DFT results

1. AuBiSbF12 in P1: r2SCAN+D3(BJ) (remark: doubtful: the cell and its end members may not have kept one structure) ΔH_mix relative to AuSb2F12 (P-1) and AuBi2F12 (P-1) 14.27 meV per atom